Compound & Case & Theory & Remark & ΔE$_{int}$ for Al (interstitial or interstitialcy, relative to the most stable Al state there) [eV] \\
\hline
Al diffusion along the coincidence interface of Cu(111) with Ti(0001) & matched at 4:3 surface cells, rotated by 30°, Ti strained by -0.6% and -0.6% & r²SCAN & this method missed its lab check; an idealized interface; may depend on the cell's width & 1.98 \\